Computed values

AgCuSn5Te7 (space group P1), (12-1) surface; the study of adsorption in HSE06 (starting from r²SCAN's structures); adsorption energy of H by HSE06: 0.10 eV